First-principles data

formula	space group	case	method	result
Al5CuW2	P4/mmm	-	HSE06	density of states within about 0.2 eV of the Fermi energy 0.070 states/eV per atom
NaCl-type GaTe	-	-	PBEsol	density of states within about 0.2 eV of the Fermi energy 0.388 states/eV per atom; average electron speed at the Fermi level 11.72 10⁵ m/s
Hf4W	I4/m	-	optB88-vdW	density of states within about 0.2 eV of the Fermi energy 1.262 states/eV per atom
HfTiAu2	P4mm	at 7.5 GPa	PBEsol	density of states within about 0.2 eV of the Fermi energy 0.492 states/eV per atom; average electron speed at the Fermi level 4.510 10⁵ m/s
Au2HfSr	P4/mmm	-	OFR2	density of states within about 0.2 eV of the Fermi energy 0.701 states/eV per atom
AlCa2Pd3	R-3m	-	HSE06	density of states within about 0.2 eV of the Fermi energy 0.349 states/eV per atom; G_H 33.91 GPa; Hill Young's modulus E_H 89.93 GPa; elastic constant C11 146.3 GPa; elastic constant C12 47.81 GPa; elastic constant C13 56.32 GPa
Mg2SbN	R-3m	-	PBEsol	density of states within about 0.2 eV of the Fermi energy 0.132 states/eV per atom; G_H 38.25 GPa; Hill Young's modulus E_H 98.60 GPa; elastic constant C11 192.2 GPa; elastic constant C12 66.19 GPa; elastic constant C13 15.09 GPa
CoGa5La	P4/mmm	-	HSE06	density of states within about 0.2 eV of the Fermi energy 0.277 states/eV per atom
3R-Se2Ta	R3m	+3% shear, axes [1-100] and [11-20]	rVV10	density of states within about 0.2 eV of the Fermi energy 0.842 states/eV per atom; average electron speed at the Fermi level 2.517 10⁵ m/s; E_strained − E_unstrained 3.230 meV per atom; shear stress 1.475 GPa
Ag2CoInPd	P3m1	-	LDA (VWN)	density of states within about 0.2 eV of the Fermi energy 1.328 states/eV per atom; spin polarization near the Fermi level -70.77 %; largest single-site spin moment (m_max) 1.767 μB
Ti2RuNiAl2	P-6m2	-	LDA	density of states within about 0.2 eV of the Fermi energy 0.781 states/eV per atom
HfZrV2Ge2	I4mm	-	r²SCAN+SOC	density of states within about 0.2 eV of the Fermi energy 0.476 states/eV per atom
SnTa2	P6_3/mmc	-	HSE06	density of states within about 0.2 eV of the Fermi energy 0.603 states/eV per atom
Ag2Au3Ba	P6/mmm	-	r2SCAN	density of states within about 0.2 eV of the Fermi energy 0.506 states/eV per atom
Au5Mn	P-62m	P = 6 GPa	PBEsol+SOC	density of states within about 0.2 eV of the Fermi energy 0.423 states/eV per atom; largest single-site spin moment (m_max) 3.942 μB; largest magnitude of the atomic orbital moment μ_L 0.066 μB
Au2Mg2Y	I4/mmm	-	MS-B86bl	density of states within about 0.2 eV of the Fermi energy 0.511 states/eV per atom